| formula | space group | case | theory | result |
|---|---|---|---|---|
| beta-Si3N4 | P6_3/m, hexagonal | point defect Ir_i, charge +1, spin 1, about S6 symmetry, nucleus: N with 3 Si at 1.76 Å and 1 Ir at 2.46 Å, 2.46 Å from the atom with the most spin, mean of 6 alike | DD-PBE0 on HSE06 geometries | isotropic ¹⁴N hyperfine coupling a 9.28 MHz; axial ¹⁴N hyperfine coupling b (A∥ = a + 2b) 1.99 MHz; quadrupole coupling eQVzz/h of ¹⁴N -1.15 MHz; net spin on the atom (in its Voronoi cell) 0.070 electrons |
| wurtzite AlN | P6_3mc, hexagonal | Ge_Al–V_N complex, charge -3, spin 1/2, about Cs symmetry, nucleus: N with 4 Al at 1.80 to 2.14 Å, 3.0 Å from the atom with the most spin | PBEsol on HSE06 geometries | isotropic ¹⁴N hyperfine coupling a 3.78 MHz; axial ¹⁴N hyperfine coupling b (A∥ = a + 2b) 1.03 MHz; quadrupole coupling eQVzz/h of ¹⁴N -0.44 MHz; net spin on the atom (in its Voronoi cell) 0.021 electrons |
| h-BN | P63/mmc | B on N's site next to Mg on B's site, at the measured lattice, charge +2, spin 1/2, about Cs symmetry, nucleus: N with 3 B at 1.45 to 1.49 Å, 3.11 Å from the atom with the most spin, mean of 2 alike | HSE | isotropic ¹⁴N hyperfine coupling a 0.97 MHz; axial ¹⁴N hyperfine coupling b (A∥ = a + 2b) 1.41 MHz; quadrupole coupling eQVzz/h of ¹⁴N 0.96 MHz; field-gradient asymmetry η 0.50; net spin on the atom (in its Voronoi cell) 0.025 electrons; net s spin on the atom (in its PAW sphere) 0.001 electrons |
| alpha-GaN | - | Li_Ga–Si_Ga complex, charge 0, spin 1/2, about Cs symmetry, nucleus: N with 4 Ga at 1.95 Å, 3.0 Å from the atom with the most spin | HSE | isotropic ¹⁴N hyperfine coupling a 3.92 MHz; axial ¹⁴N hyperfine coupling b (A∥ = a + 2b) 2.51 MHz; quadrupole coupling eQVzz/h of ¹⁴N 0.28 MHz; field-gradient asymmetry η 0.29; net spin on the atom (in its Voronoi cell) 0.044 electrons; net s spin on the atom (in its PAW sphere) 0.002 electrons |